Simulation summary

Within GGA-PBEsol, the Mn2Co3Si(010) surface in Cmmm (11.9 Å thick) is found to have a vacuum work function of 4.79 eV.
Within r²SCAN, NiRh3Ag2Cu6 in I4mm is found to have a computed electronic band gap of 0.00 eV.